First-principles data

| crystal | symmetry | case | theory | result |
|---|---|---|---|---|
| TiCF7 | P2 | - | r2SCAN+U+rVV10 | density 2.65 g/cm³; energy above competing phases 32 meV/atom |
| CaBi(PO4)Cl2 | C2 | - | r2SCAN+rVV10 | density 4.36 g/cm³; cohesive energy 4.82 eV/atom |
| cubic dicalcium silicide | - | - | r2SCAN+rVV10 | bulk modulus 40 GPa |
| TiP₂S₆ | Fdd2, no. 43 | - | r2SCANh | theoretical least direct gap 2.32 eV; density 2.13 g/cm³; energy above competing phases -46 meV/atom |
| BaAgTe2 | P21/c | - | r²SCAN | volume 33 Å³ per atom |
| Tl₄SnS₃ | P2₁/c, no. 14 | - | r2SCAN+rVV10 | theoretical least direct gap 1.15 eV |
| La2Pd17 | R-3m | (02-21) surface | r²SCAN | surface energy 1.6 J/m² |
| Zn3WO6 | Pna21 | - | r²SCAN | volume 11 Å³ per atom |